First-principles data

* rhombohedral LaAlO3, Hf-on-Al substitution next to a vacancy on the La sublattice, in its lowest form at each charge: HSE06 (remark: rough, as the host's stress is far from linear; the supercell may bias an open shell's anisotropy; not checked against measurements) lowest principal value of the elastic dipole (positive if it expands the crystal) (charge -1, Fermi level at the valence band top) 6.7 eV, middle principal value of the elastic dipole (positive if it expands the crystal) (charge -1, Fermi level at the valence band top) 23.1 eV, highest principal value of the elastic dipole (positive if it expands the crystal) (charge -1, Fermi level at the valence band top) 23.9 eV
* zircon (ZrSiO4), N interstitial defect, in the lowest form on its migration path: PBEsol (remark: not checked against measurements) lowest principal value of the elastic dipole (positive if it expands the crystal) (charge +3, Fermi level at the valence band top) 2.5 eV, middle principal value of the elastic dipole (positive if it expands the crystal) (charge +3, Fermi level at the valence band top) 12.3 eV, highest principal value of the elastic dipole (positive if it expands the crystal) (charge +3, Fermi level at the valence band top) 18.0 eV
* alpha-quartz GeO2, Ti interstitial defect, in the lowest form on its migration path: PBEsol (remark: not checked against measurements) lowest principal value of the elastic dipole (positive if it expands the crystal) (charge +2, Fermi level at the valence band top) 1.0 eV, middle principal value of the elastic dipole (positive if it expands the crystal) (charge +2, Fermi level at the valence band top) 4.6 eV, highest principal value of the elastic dipole (positive if it expands the crystal) (charge +2, Fermi level at the valence band top) 8.9 eV
* wurtzite BeO (space group P6_3mc), Zn-on-Be substitution next to a vacancy on the Be sublattice, in the lowest form on its migration path: HSE06 (remark: a rival form or path lies close; not checked against measurements) lowest principal value of the elastic dipole (positive if it expands the crystal) (charge -2, Fermi level at the valence band top) 9.8 eV, middle principal value of the elastic dipole (positive if it expands the crystal) (charge -2, Fermi level at the valence band top) 24.7 eV, highest principal value of the elastic dipole (positive if it expands the crystal) (charge -2, Fermi level at the valence band top) 25.6 eV